Simulation summary

| crystal | symmetry | case | functional | remark | specific surface energy [J/m^2] |
|---|---|---|---|---|---|
| MgPd6Ag5 | Cmmm | (010) surface, 18.0 Å film | EAM (force field) | - | 1.32 |
| tetragonal Au8 Ir1 | I4/mmm, #139 | (110) surface plane, 18.2 Å film | BEEF-vdW | doubtful: it includes the strain energy of another functional's geometry | 0.88 |
| orthorhombic Ru1 Si1 Ti1 | Pnma, #62 | (100) surface plane, 6.0 Å film | r²SCAN | - | 2.70 |
| tetragonal Mo1 N1 Nb1 | P4/nmm, #129 | (100) surface plane, 6.1 Å film | HSE | doubtful: it includes the strain energy of another functional's geometry | 3.29 |
| tetragonal F5 Fr2 O1 V1 | I4mm, #107 | (100) surface plane, 9.5 Å film | HISS+SOC | doubtful: it includes the strain energy of another functional's geometry | 0.12 |
| monoclinic Ag1 La1 Se3 Sr1 | P2<sub>1</sub>/m, #11 | (001) surface plane, 9.7 Å film | GGA-PBEsol | - | 0.42 |
| orthorhombic Hf1 Si2 Ta3 | Fmm2, #42 | (110) surface plane, 6.6 Å film | r²SCAN | - | 2.60 |
| tetragonal ordered Ba<sub>0.25</sub>Sr<sub>0.75</sub>S | P4/mmm, #123 | (110) surface plane, 6.1 Å film | HSE | - | 0.36 |
| hexagonal Ge1 Hf3 Si2 Ti3 | P-62m, #189 | (10-10) surface plane, 18.1 Å film | PET-MAD-S 1.6 (machine-learned potential) | - | 2.40 |
| orthorhombic As1 Hf1 Rh1 | Pnma, #62 | (001) surface plane, 11.3 Å film | AM05 | doubtful: it includes the strain energy of another functional's geometry | 2.35 |
| tetragonal Fe1 Pt2 W1 | I4/mmm, #139 | (100) surface plane, 7.5 Å film | vdW-DF-C09 | doubtful: it includes the strain energy of another functional's geometry | 3.22 |
| TlSbF6 | C2/m | (100) surface, 15.3 Å film | GGA-PBEsol | - | 0.05 |
| BaGa3Al | I4mm | (100) surface, 11.4 Å film | WC | doubtful: it includes the strain energy of another functional's geometry | 0.81 |
| monoclinic Cu1 O2 Rb1 | C2/c, #15 | (100) surface plane, 15.9 Å film | N12 | doubtful: it includes the strain energy of another functional's geometry | 0.45 |
| orthorhombic Au1 Ca1 Zn3 | Cmcm, #63 | (110) surface plane, 5.1 Å film | LDA | doubtful: it includes the strain energy of another functional's geometry | 1.21 |
| K2Li2ThS4 | C2/m | (010) surface, 4.1 Å film | HISS | doubtful: it includes the strain energy of another functional's geometry | 0.46 |
| tetragonal Bi2 Ni1 Zr4 | I4/mcm, #140 | (101) surface plane, 9.2 Å film | r2SCAN+rVV10 | doubtful: it includes the strain energy of another functional's geometry | 1.62 |
| Cu2TeSe3 | Cc | (010) surface, 17.1 Å film | r2SCAN+SOC | doubtful: it includes the strain energy of another functional's geometry | 0.21 |
| Ba3Sr3Mg2 | Immm | (100) surface, 8.9 Å film | GGA-PBEsol | - | 0.41 |
| β-bismuth ferrite | - | (001) surface plane, 5.4 Å film | PET-OMat-S (machine-learned potential) | not the ground state | 0.43 |
| Ta2WMoC4 | P3m1 | (11-20) surface, 4.4 Å film | r2SCAN+SOC | doubtful: it includes the strain energy of another functional's geometry | 3.28 |
| tetragonal Ag4 Ca5 Pd1 | P4/mmm, #123 | (101) surface plane, 14.1 Å film | r2SCAN+D3(BJ) | doubtful: it includes the strain energy of another functional's geometry | 1.00 |
| tetragonal Ge2 Hf1 Ta2 Ti1 | I4mm, #107 | (100) surface plane, 7.6 Å film | HSE | doubtful: it includes the strain energy of another functional's geometry | 2.48 |
| orthorhombic Ga1 Ge2 Ir1 | Cmcm, #63 | (001) surface plane, 11.7 Å film | OFR2 | doubtful: it includes the strain energy of another functional's geometry | 0.87 |
| MgHg2Te3 | Cc | (010) surface, 20.6 Å film | HSE | - | 0.23 |
| tetragonal Br4 Cl2 Se1 Tl2 | I4/m, #87 | (101) surface plane, 11.6 Å film | GGA-PBEsol | - | 0.04 |
| tetragonal Cu1 Nb5 | P4/mmm, #123 | (110) surface plane, 9.3 Å film | GGA-PBEsol | - | 2.37 |
| HfZrN | P3m1 | (11-20) surface, 14.5 Å film | HSE | doubtful: it includes the strain energy of another functional's geometry | 2.18 |
| tetragonal Al1 Ca1 Si1 Zn2 | I-4m2, #119 | (100) surface plane, 6.0 Å film | r²SCAN | - | 1.05 |
| Li2NbF6 | P-31m | (10-10) surface, 12.8 Å film | r²SCAN | - | 0.36 |
| orthorhombic Mg1 Ni1 Sc1 | Cmcm, #63 | (001) surface plane, 3.8 Å film | r²SCAN | - | 1.35 |
| rhombohedral Al1 Ba1 Mg1 Pd1 | R3m, #160 | (11-20) surface plane, 8.9 Å film | HSE12s | doubtful: it includes the strain energy of another functional's geometry | 0.71 |